tetragonal hafnium dioxide | GW (G₀W₀@r²SCAN) | computed energy gap 6.48 eV [observed: HfO2 (phase not stated): band gap 5.8 eV (approximate)]
Bi2 S2 Te1 in C2/m, +1.5% uniaxial strain along [100], other dimensions held | DFT-PBEsol | computed direct band gap 1.080 eV
lanthanum yttrium selenide LaYSe3 in Fdd2 | DFT-r2SCAN | cell volume per atom 32.1 Å^3/atom
intermetallic PtTiCuAl in P4_2/mmc | DFT-HSE06 | near-Fermi-level density of states (DOS, window half-width ≈ 0.2 eV) 0.340 states/eV per atom | spin polarization around the Fermi energy 6.39 % | highest spin magnetic moment among all atomic sites 0.831 μ_B